First-principles data

Within PBEsol, Cd2SiO4 (I4/mmm) (on the lattice of Ca2SiO4) is found to have an elastic constant C33 of 295.3 GPa, an elastic constant C44 of 68.87 GPa, a Poisson's ratio (Hill average) of 0.333, a longitudinal speed of sound in a polycrystal of 6.311 km/s, a transverse speed of sound in a polycrystal of 3.160 km/s and an elastic Debye temperature of 481.0 K. Ca2HP (P4/nmm) was studied in PBEsol, where its energy of formation equals -0.95 eV/atom. FeNi3 (I4/mmm) was studied in SevenNet-l3i5 (machine-learned potential), where its bulk modulus equals 161 GPa. Within PBEsol, Pd2RuSc4Zn (R-3m) is found to have a lowest optical phonon at the zone centre (negative if imaginary) of 87.89 cm⁻¹. AlBN2 (P-4m2) was studied in PBEsol (remark: without LO-TO splitting), where its top optical phonon equals 1063 cm-1. Within optB88-vdW, IrCu (Pm-3m) is found to have a density of states within about 0.2 eV of the Fermi level of 1.551 states/eV per atom, a mean Fermi velocity of 3.262 10⁵ m/s, a spin polarisation near the Fermi level of -5.60 % and a largest spin moment on one atom of 0.502 μB. Co2Ni4PdPt (Pmm2) was studied in LDA (remark: doubtful: it includes the strain energy of another functional's geometry), where its energy of formation equals 0.06 eV/atom. Within rev-vdW-DF2, HfS2Se2V (C2/m) is found to have a density of states within about 0.2 eV of the Fermi level of 0.477 states/eV per atom, a spin polarisation near the Fermi level of 77.26 % and a largest spin moment on one atom of 1.081 μB. C4H5N3O2 (P1) (-1% uniaxial strain along [010]) was studied in rVV10, where its calculated smallest direct gap equals 2.011 eV. Ga3AlSe2S2 (P3m1) (+2.4% uniaxial strain along [1-100], other dimensions held) was studied in HSE06+D3, where its calculated smallest direct gap equals 2.305 eV, its hole mass (harmonic mean over directions) equals 0.545 m_e, its energy relative to the unstrained cell equals 4.188 meV/atom and its uniaxial stress, positive in tension equals 2.429 GPa. Ca2AlTaO6 (Fm-3m) was studied in SevenNet-0+D3(BJ) (machine-learned potential) (remark: without LO-TO splitting), where its top optical phonon equals 942 cm-1. CdNbF6 (Fm-3m) was studied in PBEsol (remark: doubtful: the average over energy may be far from the value at the Fermi level itself, and can even change the other way), where its density of states within about 0.2 eV of the Fermi level equals 1.951 states/eV per atom.